Computed values

When an O atom (bonded to 2 In, 1 Ga and 1 Zn; 3.36 Å from the defect) at an O vacancy (charge 0; the missing O was bonded to 2 In and 2 Zn; nearest metals In at 1.4 Å, Zn at 2.0 Å, Zn at 2.0 Å, Zn at 3.3 Å and Ga at 3.3 Å) in amorphous phase of InGaZnO4 (270 K/ps quench) is calculated with LAK on r2SCAN geometries (remark: such values missed their lab check; a learned potential made the glass; the structure isn't a minimum in HSE06; includes a lasting rearrangement of the glass), the ¹⁷O quadrupolar coupling constant C_Q is 2.73 MHz. When the reaction O-SiH2(NHtBu)* + H → O-SiH2* + tBuNH2 (ligand's removal by a hydrogen atom; following O-H* + SiH2(NHtBu)2 → O-SiH2(NHtBu)* + tBuNH2; the grafted Si is bonded to one O of the surface) on α-cristobalite SiO2(101) surface with a single-silanol density of 4.9 nm⁻² (1.63 nm² supercell) is calculated with r2SCAN+rVV10 (remark: the saddle covers only part of the step), the Bader charge of reacting Si (TS) is 3.05 e, the Bader charge of reacting N (TS) is -1.41 e and the Bader charge of reacting H (TS) is 0.00 e.